{"compound": "ordered YNi2SiAs0.5P0.5", "space_group": "Amm2", "method": "r2SCAN meta-GGA", "calculated density [g/cm³]": 6.459, "mean nearest-neighbor separation [Å]": 2.426, "lattice parameter along the a axis [Å]": 5.569, "cell parameter along the b axis [Å]": 5.560, "lattice parameter c [Å]": 9.542, "mean bond length at the P site for 5-fold coordination [Å]": 2.280}